Computed values

[PBEsol] O at the asymmetric 35.4° grain boundary (1 -4 1)/(-11 -4 5) (Σ27) in bcc Mo, lowest-energy configuration from the search, coverage 1.58 nm⁻² (remark: not checked against measurements; the solute changed the boundary's structure): segregation energy from its most stable site in bulk Mo, mean per solute atom (negative if bound) = -2.60 eV